DFT results

optB88-vdW gives a S-on-Se substitution (SSe) (next to 3 Hf) in trigonal HfSe$_4$Ta (space group P$\bar{3}$m1) (substitution level 1/16) a ΔE$_{sub}$ of -0.69 eV.
r²SCAN gives a Hf-on-La substitution (HfLa) in rhombohedral LaN$_3$O$_6$ (space group R3m) (substitution level 1/5) a ΔE$_{sub}$ of 3.13 eV.